Simulation summary

formula & symmetry & case & method & remark & result \\
\hline
InBP₂ & R3m & (112̄0) facet, 7.3 Å thick layer & HISS & - & computed direct gap Eg,dir 1.936 eV \\
Ta2Nb4C3 & Cm & Mo substituting for Nb (site 4 of 4), 1 in 12 & DFT (r2SCAN) & - & unit cell dimension a 11.28 Å; length of lattice vector b 3.119 Å; c-axis length 7.329 Å; average bond length at the dopant site (3 nearest neighbors) 2.162 Å; relative change in volume per atom -0.709 % \\
ZrTaSi & - & thin film exposing the (001) face, about 7 Å thick, orientation given in the ordered crystal's axes, with hafnium in place of the outermost zirconium & mBEEF & - & WF 3.43 eV \\
In₃Ga₂P₄Sb & Cm & (010) facet, 8.2 Å thick layer & TM & doubtful: it includes the strain energy of another functional's geometry & surface formation energy 0.66 J/m^2 \\
Ti₂CoNiGe₂ & Pmc2₁ & - & DFT (LDA) & - & DOS near EF (about ±0.4 eV) 0.753 states/eV per atom \\
Ni₇As₂Te & I4/mmm & - & DFT-PBEsol & - & lowest zone-center optical phonon frequency (negative if imaginary) 86.74 cm-1 \\
Y2CrMoCSi2 & Cm & V substituting for Cr, 1 in 4 & DFT-PBEsol & - & substitutional energy -0.29 eV \\
La2Te5 & P21/m & Se substituting for Te (site 5 of 5), 1 in 20 & MACE-MPA-0 (machine-learned potential) & doubtful: it includes the strain energy of another functional's geometry & substitutional energy 0.07 eV \\
BaFe₂H₆ & P6/mmm & (101̄1) facet, 6.2 Å thick layer & DFT (r2SCAN) & doubtful: the gap is so narrow that the bands may be crossed or inverted & computed Eg 0.10 eV \\
YTlSSe & P6₃mc & - & DFT (r2SCAN) & - & computed largest eigenvalue gap in the neighborhood of the Fermi level 1.647 eV; computed HOMO-LUMO energy gap ΔEHL 1.647 eV \\
Rb₂LiTiCl₆ & P3̄m1 & (101̄0) facet, 18.1 Å thick layer & DFT-PBEsol & - & WF 3.38 eV \\
ilmenite NiTiO₃ & R3̄ & La_Ti defect, 1 out of 8 & DFT (r2SCAN) & not the ground state & total spin moment ms of the cell 15 μB; largest local magnetic moment (spin contribution) 1.619 μB \\
TiGaAl & I4₁/amd & (001) facet, 18.0 Å thick layer & SG4 & - & DOS near EF (about ±0.2 eV) 0.449 states/eV per atom \\
CsRbPuO2Br4 & Cm & - & DFT-PBEsol & - & volume per atom 30.9 Å³/atom \\
HfTi2V2N5 & I4/mmm & - & DFT-PBEsol & - & DOS near EF (about ±0.4 eV) 0.570 states/eV per atom \\
ZrPdZn₁₁ & P1̄ & neutral Pd_Zn defect (next to 1 Pd, 9 Zn and 2 Zr), 26-atom supercell, referenced to the pure elements & DFT (r2SCAN) & - & E_form -0.67 eV \\